DFT results

triclinic Cu<sub>4</sub>ZnPb (space group P-1, no. 2), cell parameters taken from Cu<sub>4</sub>ZnGe; SOGGA11; density of states within about 0.2 eV of the Fermi level: 0.255 states/eV per atom